Computed values

Within DFT-PBEsol, an isolated sheet of TiZrSnS6 is found to have an E_vac − E_CBM of 5.63 eV.